PBE gives VFe6Co5 in Cmmm (remark: doubtful) a magnetic moment of 1.91 μB per atom.

revPBE gives FeCoF4 in Cmmm (-2.4% strain applied along the [010] axis) a magnetic moment of 0.21 μB per atom.

r2SCAN predicts that FeLi3 in Pm-3m has a magnetic moment of 0.77 μB per atom.

LDA gives NiMn3Te4 in C2/m a magnetic moment of 0.37 μB per atom.

PBE gives V2Ni21C6 in Fm-3m a magnetic moment of 0.00 μB per atom.

LDA (VWN) gives FeCo2Pt in Pmm2 (+0.8% strain applied along the [010] axis) a magnetic moment of 1.54 μB per atom.

r2SCAN gives TiPtAl2 in Fm-3m (pressurized to 4.5 GPa) a magnetic moment of 0.55 μB per atom.

PBEsol predicts that Re3Co3Pt2 in P-6m2 ([11-20], [0001] shear strain component = +2.25%) has a magnetic moment of 0.32 μB per atom.

PBEsol predicts that HfCoIrSi2 in Cmme has a magnetic moment of 0.04 μB per atom.

HSE06 predicts that manganese gallium nitride in Pm-3m (FM ordering) has a magnetic moment of 1.84 μB per atom.

rev-vdW-DF2 gives CrSSe in P3m1 (-4.5% biaxial strain in the (0001) plane, other dimensions held) a magnetic moment of 0.68 μB per atom.

r2SCAN gives Na2Cr3GaO8 in C2/c a magnetic moment of 0.50 μB per atom.

PBE gives LaCo12B6 in R-3m a magnetic moment of 0.36 μB per atom. In the lab, it shows a saturation moment per atom of 0.285 μB (5 K, at 5 T).

LDA predicts that CrTiZrN3 in P3m1 has a magnetic moment of 0.35 μB per atom.

PBE gives cobalt monoaluminide in Imma a magnetic moment of 0.03 μB per atom.

HSE06 gives lithium manganese dioxide in P-1 ((001) biaxial strain, ε = -1.5%) a magnetic moment of 0.00 μB per atom.

PBE predicts that Fe2CoNiB4 in Pm has a magnetic moment of 0.16 μB per atom.

LDA (VWN) predicts that Co3Pd2 in C2/m has a magnetic moment of 1.18 μB per atom.

LDA gives Co2ZrSnH6 in Amm2 (spins ferromagnetic) a magnetic moment of 0.00 μB per atom.

r2SCAN gives Y2MnCoO6 in P-6m2 (+1% biaxial strain in the (11-20) plane) (remark: not the ground state) a magnetic moment of 0.77 μB per atom.

PBEsol predicts that MnFeNi in I4mm (remark: not the ground state) has a magnetic moment of 1.25 μB per atom.

PBEsol predicts that Cd2MnO4 in Fmmm (pressurized to 7.5 GPa) has a magnetic moment of 0.00 μB per atom.

PBE predicts that MnHfO3 in R3c has a magnetic moment of 0.00 μB per atom.

PBEsol predicts that Pr2MgSnO6 in P4/mmm (pressurized to 5 GPa) has a magnetic moment of 0.40 μB per atom.